Crystal  Symmetry  Case  Functional  Remark  Result
Ti2SnPtS8  P2/m  -1% biaxial strain in the (001) plane  r2SCAN+D3(BJ)  -  E_strain 2.224 meV atom⁻¹; mean in-plane stress (negative in compression) -1.678 GPa
α-quartz GeO₂  P3₁21  -3% strain along the [0001] axis, no transverse cell relaxation  DFT (PBEsol)  -  E_strain 4.408 meV atom⁻¹; tension-positive uniaxial stress -3.463 GPa
S2 Sn1  P4₂/nmc  -  MACE-MPA-0+D3(BJ) (machine-learned potential)  -  Voigt–Reuss–Hill shear modulus 13.14 GPa; modulus of elasticity (Hill average) 34.28 GPa; single-crystal elastic constant C11 83.63 GPa; single-crystal elastic constant C12 12.15 GPa; single-crystal elastic constant C13 20.90 GPa; single-crystal elastic constant C33 25.73 GPa
bcc Fe  Im-3m  +3% (110) biaxial strain, out-of-plane dimension fixed  EAM (force field)  -  E_strain 26.29 meV atom⁻¹; mean in-plane stress (negative in compression) 11.05 GPa
Mn4Ga  I4/m  -  DFT (PBEsol)  -  DOS within ~0.2 eV of EF 1.354 states/eV per atom
Co1 Mo3 Ru4  Cmm2  -  vdW-DF  -  DOS within ~0.2 eV of EF 1.031 states/eV per atom
Sb4 Se7 Sn1  P-3m1  -  r2SCAN+rVV10  -  B0 38 GPa
PbBF5  Pmn21  -  rSCAN  doubtful: it includes the strain energy of another functional's geometry  enthalpy of formation -2.90 eV/atom
Cs2ScI5  P4/mmm  +1.5% uniaxial strain along [001]  r2SCAN meta-GGA  -  atomic volume 51.3 Å^3/atom
Cu2 Ta1 Ti4 W2  C2/m  -  EAM (force field)  doubtful: it relaxed to a cell whose proportions differ from the given one's by over 8%  minimum optical phonon frequency ω_min at the Γ point (imaginary modes negative) 95.51 cm⁻¹
Bi2 Zn1  P-3m1  under +5.4% shear between [1-100] and [0001]  DFT (PBEsol)  doubtful  E_strain 5.207 meV atom⁻¹
Pd1 Sc5 Sn4  P4/mmm  -  PET-OMAD-S (machine-learned potential)  -  Voigt–Reuss–Hill shear modulus 28.60 GPa; modulus of elasticity (Hill average) 76.07 GPa; single-crystal elastic constant C11 111.7 GPa; single-crystal elastic constant C12 42.03 GPa; single-crystal elastic constant C13 60.39 GPa; single-crystal elastic constant C33 130.4 GPa